| formula | space group | system | theory | remark | result |
|---|---|---|---|---|---|
| NbAl5 | P6322 | (10-10) surface, 4.3 Å film | r2SCAN | - | density of states N(E) averaged over approximately E_F ± 0.2 eV 0.719 states/eV per atom |
| SbNbS4 | P-6m2 | - | vdW-DF | doubtful: it includes the strain energy of another functional's geometry | ΔH_f -0.5 eV/atom |
| trirutile-type Li2TiF6(001) | - | 17.8 Å thick | PBEsol | - | surface energy 0.2 J m-2 |
| gallium aluminum arsenide GaAl2As3 | Imm2 | (010) facet, 18.3 Å thick | HSE06@PBE | - | CBM depth below vacuum 3.9 eV |
| molybdenum ruthenium nitride MoRuN2 | P63/mmc | (11-20) facet, 7.2 Å thick | PW91 | - | vacuum work function 4.5 eV |
| hafnium vanadium selenide Hf3VSe8 | C2/m | two-dimensional crystal, 1-layer slab | PBE+D3(BJ) | doubtful | ΔH_f -1.0 eV/atom |
| ferroelectric LiNbO3(11-20) | - | 10.4 Å thick | PET-OMAD-S+D3(BJ) (machine-learned potential) | - | surface energy 1.5 J m-2 |
| Pb4TeS3 | Pm-3m | - | revTPSS | - | mean atomic volume 29 Å³/atom |